At the hybrid DFT (HSE06) level, In2GaAlP4 (R3m) shows a formation energy per atom of -0.45 eV atom⁻¹.
According to DFT (r2SCAN), AuGaSe₂ (P4̄m2, tetragonal) has a formation energy per atom of -0.35 eV atom⁻¹.
According to hybrid DFT (HSE06), Nb₇W (I4/mmm, tetragonal) (remark: doubtful: it includes the strain energy of another functional's geometry) has a formation energy per atom of 0.00 eV atom⁻¹.
According to DFT (r2SCAN), CaSnN₂ (P4/nmm, tetragonal) has a formation energy per atom of -0.40 eV atom⁻¹.